First-principles data

formula; space group; system; functional; result
wurtzite AlN; P63mc; Ca on Al's site next to O on N's site, charge +1, spin 1/2, about C1 symmetry; DD-PBE0 on HSE06 geometries; "net spin on all the Al atoms 0.00 electrons; net spin on all the Ca atoms 0.05 electrons; net spin on all the N atoms 0.95 electrons; net spin on all the O atoms 0.00 electrons"
alpha-Al2O3; R-3c; N on O's site next to Si on Al's site, charge +1, spin 1/2, about C1 symmetry; r²SCAN on HSE06 geometries; "net spin on all the Al atoms 0.02 electrons; net spin on all the N atoms 0.80 electrons; net spin on all the O atoms 0.18 electrons; net spin on all the Si atoms -0.01 electrons"